First-principles data

SnAlSr (space group No. 156)
functional: r2SCAN meta-GGA
logarithmic mean energy of the phonons that couple in r2SCAN: 7.8 meV
London penetration depth without defects in r2SCAN: 105 nm
coherence length without defects in r2SCAN: 280 nm
spread of the superconducting gap over the Fermi surface in r2SCAN: 103 %
product of λ and the phonons' mean square energy in r2SCAN: 91 meV²

Ba3Ga2Ge4 (space group P31m)
functional: r2SCAN meta-GGA
logarithmic mean energy of the phonons that couple in r2SCAN: 8.2 meV
London penetration depth without defects in r2SCAN: 91 nm
coherence length without defects in r2SCAN: 50 nm
spread of the superconducting gap over the Fermi surface in r2SCAN: 49 %
product of λ and the phonons' mean square energy in r2SCAN: 108 meV²